Calculated properties

Boltzmann equation in PET-OMat, on a structure that the potential relaxed and DFT didn't run on SmMgCuAs₂ in P6₃mc, No. 186, temperature: 300 finished: relative coherence contribution to the lattice thermal conductivity at 300 K (BTE, machine-learned potential) = 1 %, fraction of the scattering of heat-carrying phonons arising from four-phonon (4ph) processes at 300 K in a Boltzmann transport calculation with a machine learning interatomic potential (MLIP) = 6 %, phonon mean-free-path at a normalised accumulated thermal conductivity of 0.5 at 300 K (Peierls–Boltzmann equation, ML interatomic potential) = 51.4 nm
the Wannier-Mott model (on r2SCAN's masses and permittivity) run on ordered Cd₀.₂₅Zn₀.₇₅O in Pmn2₁, No. 31 finished: Wannier exciton Bohr radius aX = 23.8 angstrom, Wannier-Mott exciton binding energy = 0.061 eV
DFT-HSE06 run on CsMoAsO6 in Pnma finished: calculated VBM–CBM gap = 3.50 eV
DFT-r2SCAN run on TiNbSbO₆ in P2₁/c, No. 14 finished: ΔHf = -2.59 eV atom⁻¹
DFT-r2SCAN run on PKU-5 (Al4B6O15) finished: net magnetization = 0.00 Bohr magnetons per atom
r2SCAN+rVV10 run on MgMn₂Sb₂ in P3̄m1, No. 164 finished: atomic volume = 23.8 Å³/atom
DFT-r2SCAN run on Zr₂InN MAX phase finished: ρ = 7.40 g/cc, energy above the convex hull of competing phases = -38 meV atom⁻¹, electronic DOS g(EF) = 0.39 per eV per atom [measured: density = 7.53 g/cm³ (theoretical density from lattice parameters)]
r2SCAN+rVV10 run on BaSb₂S₄ in P2₁, No. 4 finished: net magnetization = 0.00 Bohr magnetons per atom
DFT-HSE06 run on Ca₃Ti₂ON₄ in Immm, No. 71 finished: calculated VBM–CBM gap = 1.95 eV
DFT-r2SCAN run on Ti₂Re in I4/mmm, No. 139 finished: ρ = 9.73 g/cc, energy above the convex hull of competing phases = 15 meV atom⁻¹, E_coh per atom = 5.96 eV atom⁻¹, electronic DOS g(EF) = 0.55 per eV per atom
DFT-r2SCAN run on ordered LiBr₀.₂₅Cl₀.₇₅ in Pm3̄m, No. 221 finished: ρ = 2.51 g/cc, energy above the convex hull of competing phases = 14 meV atom⁻¹, E_coh per atom = 3.42 eV atom⁻¹
DFT-r2SCAN run on YPtP in P6̄m2, No. 187 finished: ρ = 9.16 g/cc, energy above the convex hull of competing phases = -70 meV atom⁻¹, E_coh per atom = 5.91 eV atom⁻¹, electronic DOS g(EF) = 0.36 per eV per atom
DFT-r2SCAN run on Ca2Pd3Cd in R-3m finished: ρ = 7.07 g/cc, energy above the convex hull of competing phases = 0 meV atom⁻¹, E_coh per atom = 3.59 eV atom⁻¹, electronic DOS g(EF) = 0.32 per eV per atom
DFT-PBEsol run on NaBa₂O in Cmme, No. 67 finished: ω_log = 8.4 meV, electron–phonon coupling constant times mean square phonon energy = 32 meV²
r2SCAN+rVV10 run on NaPa₃O₈ in C2/m, No. 12, gap: HSE06, wavelength: 589, thickness: 500 finished: calculated Kane energy parameter of the lowest vertical band-to-band transition = 0.09 eV
r2SCAN+rVV10 run on TlGeI2Cl in Cm finished: static εr = 37.8
DFT-PBEsol run on Ti₃TaC₄ in Pm3̄m, No. 221 finished: ρ(300 K) = 13.4 μΩ·cm
DFT-r2SCAN run on ScPtGa in Pnma, No. 62 finished: net magnetization = 0.00 Bohr magnetons per atom
r2SCAN+rVV10 run on Hg₂WO₄ (mercurous tungstate) in P2/c, No. 13 finished: ρ = 9.46 g/cc, energy above the convex hull of competing phases = -19 meV atom⁻¹, E_coh per atom = 4.55 eV atom⁻¹
r2SCAN+rVV10 run on KNa₂AgBr₄ in I4̄m2, No. 119 finished: atomic volume = 27.4 Å³/atom
DFT-r2SCAN run on Y₆Th₉P₁₆ in R3̄m, No. 166 finished: ΔHf = -1.73 eV atom⁻¹
r2SCAN+rVV10 run on Sr₃Ga₂Se₆ in C2/c, No. 15 finished: calculated Kane energy parameter of the lowest vertical band-to-band transition = 0.00 eV
DFT-r2SCAN run on Pb3SnS4 in R3m finished: ρ = 6.77 g/cc, energy above the convex hull of competing phases = 14 meV atom⁻¹, E_coh per atom = 3.55 eV atom⁻¹
r2SCAN+U run on LiUO3 in R3c finished: net magnetization = 0.00 Bohr magnetons per atom